## H at an interstitial site in amorphous In-Ga-Zn oxide (In:Ga:Zn = 10:1:1 at. ratio), Δμ = 0 relative to ½H2, E_F = CBM, sample 7 with 177 atoms
DFT-r2SCAN results
remark: a learned potential made the glass; the activation energy is too high, to judge by measurements
E_form,min + E_mig (long-range), charge +1: -0.41 eV

## H interstitial defect in a low-density amorphous InGaZnO4 network (5.53 g cm⁻³), Δμ = 0 relative to ½H2, E_F = CBM, sample 8 with 168 atoms
HSE06 (relaxed in HSE06) results
remark: a learned potential made the glass; the activation energy is too high, to judge by measurements
E_form,min + E_mig (long-range), charge +1: 0.43 eV

## H_i in a-In-Sn-O (In:Sn = 5:1), Δμ = 0 relative to ½H2, E_F = CBM, sample 4 with 155 atoms
HSE06 (relaxed in HSE06) results
remark: a learned potential made the glass; the activation energy is too high, to judge by measurements on In-Ga-Zn oxides
E_form,min + E_mig (long-range), charge +1: -0.32 eV

## H at an interstitial site in amorphous In-Ga-Zn oxide (In:Ga:Zn = 3:1:2 at. ratio), Δμ = 0 relative to ½H2, E_F = CBM, sample 3 with 168 atoms
HSE06 (relaxed in HSE06) results
remark: a learned potential made the glass; the activation energy is too high, to judge by measurements; corrected for the glass's own relaxation
E_form,min + E_mig (long-range), charge +1: 0.10 eV

## H_i in a-Sn-Zn-O (Sn:Zn = 1:1), Δμ = 0 relative to ½H2, E_F = CBM, sample 3 with 155 atoms
DFT-r2SCAN results
remark: a learned potential made the glass; the activation energy is too high, to judge by measurements on In-Ga-Zn oxides
E_form,min + E_mig (long-range), charge +1: -0.19 eV

## interstitial H in amorphous SnO2, 156-atom sample no. 5, Fermi level at the conduction band minimum, against ½H2
HSE06 (relaxed in HSE06) results
remark: a learned potential made the glass; the activation energy is too high, to judge by measurements on In-Ga-Zn oxides
E_form,min + E_mig (long-range), charge +1: -0.50 eV

## an O vacancy in amorphous Ga2O3, 180-atom sample no. 1, Fermi level at the conduction band minimum, against ½O2
DFT-HSE06 results
remark: a learned potential made the glass; not checked against measurements
E_form,min + E_mig (long-range), charge +2: 5.65 eV

## H at an interstitial site in amorphous In-Ga-Sn oxide (In:Ga:Sn = 4:1:1 at. ratio), Δμ = 0 relative to ½H2, E_F = CBM, sample 3 with 155 atoms
DD-PBE0 results
remark: a learned potential made the glass; the activation energy is too high, to judge by measurements on In-Ga-Zn oxides; the highest saddle's energy is only estimated
E_form,min + E_mig (long-range), charge +1: 0.10 eV